DFT results

formula, symmetry, method, volume [Å3/atom]
MgZrAu₂, Fm3̄m, r2SCAN, 18.7